Calculated properties

Compound & Space group & Functional & Remark & ΔE$_{mix}$ vs. Pm GaAl and Pm InAl [meV/atom] \\
\hline
InGa3Al4 & Pm & PET-OMat-S (machine-learned potential) & doubtful: the cell and its end members may not have kept one structure & 19.2 \\
ordered In$_{0.375}$Ga$_{0.125}$Al$_{0.5}$ & No. 6 & r²SCAN & doubtful: the cell and its end members may not have kept one structure & 9.350 \\